Simulation summary

Mn₂FeAl₃ [P4/mmm, #123], +6.75% shear, axes [001] and [110] / PBEsol+SOC / electronic density of states near the Fermi level (within about 0.2 eV): 0.750 states/eV per atom / highest spin magnetic moment among all atomic sites: 2.025 Bohr magnetons / maximum on-site orbital magnetic moment (absolute value): 0.029 Bohr magnetons
Sr₂SSe [P4/mmm, #123], -1.5% isotropic strain within the (110) plane / r²SCAN / atomic volume: 28.6 Å³ per atom
Sr₃CaMg₆Ga₂ [R3m, #160] / SCAN (remark: doubtful: it includes the strain energy of another functional's geometry) / energy relative to the composition-weighted average of Ca₂Mg₃Ga and Sr₂Mg₃Ga in their R3̄m forms: 2.754 meV per atom
Pt3In2S2 [R-3m], on the lattice of Rh3In2S2 / r²SCAN / electronic density of states near the Fermi level (within about 0.2 eV): 0.423 states/eV per atom